DFT results

At the PBEsol level, V4PbSiN2 (P2/m) shows a mean distance from the V site to its 3 nearest neighbours of 1.994 Å.